- Nb2CuSe4S2 (No. 12): r2SCAN+rVV10 unscreened plasma frequency 1.75 eV, RMS Fermi velocity 2.77 ×10⁵ m/s, ρλ 62.3 ×10⁻¹⁶ Ω m², smallest principal plasma frequency 0.45 eV, largest principal value of ωp 2.84 eV, ρ × λ (best axis) 27.9 ×10⁻¹⁶ Ω m²
- GaAuY (No. 44): DFT-r2SCAN gold electric field gradient (Vzz) 37.0 ×10²¹ V/m², Au quadrupolar asymmetry parameter ηQ 0.09, size of the Au NMR quadrupolar coupling CQ 489 MHz, highest nuclear quadrupole resonance frequency of gold 245 MHz
- AuAgBa4O6 (No. 63), antisite Ba on the Ag sublattice, defect formation energy minimized over growth conditions: r2SCAN with HSE06 band edges defect formation energy ΔHD,q (q = +1, EF = EV) 0.22 eV, defect formation energy ΔHD,q (q = -1, EF = EV) 4.44 eV
- AuFeO (No. 8): DFT-r2SCAN elastic constant C46 3.3 GPa